Calculated properties

crystal	space group	case	functional	electron affinity [eV]
SnP₂N₄	Cmm2, orthorhombic	(110) surface, outermost layer half a layer of Sn₂N₄, subsurface 2 N, from the bulk band edges	HSE06	3.0
AgGaSeS	I2₁2₁2₁, orthorhombic	(101) surface, outermost layer Se, subsurface Ga, from the bulk band edges	HSE06	4.5
ZnNi₄O₅	C2/m, monoclinic	(101) surface, outermost layer ZnNi₄O₅, subsurface ZnNi₄O₅, from the bulk band edges	HSE06	1.7
hafnium trisulfide (HfS₃)	P2₁/m, monoclinic	(10-1) surface, outermost layer half a layer of S, subsurface Hf, half a layer of S and S, from the bulk band edges	r2SCAN+rVV10	4.5
Ba2SrSb2	P21/c	(100) surface, ending in Sr over Sb, from the bulk band edges	r2SCAN+rVV10	2.2
stillwellite-type barium borophosphate	-	(21-30) surface, outermost layer O (out of BO₂), subsurface BaPO₂ (out of Ba₂BP₂O₂), O, half a layer of O, BaP, BO (out of BO₂), O, 2 O (out of 3 O), O, BO₂, BaBPO₂ (out of Ba₂BP₂O₂), O, half a layer of O and BaP, from the bulk band edges	r2SCAN	0.8
Ge3Si13	P1	(12-1) surface, ending in Ge2Si6 over GeSi7, from the bulk band edges	r2SCAN	4.3
Cu₂MgSiTe₃S	Cm, monoclinic	(110) surface, outermost layer half a layer of Mg, subsurface Te, from the bulk band edges	r2SCAN+rVV10	4.2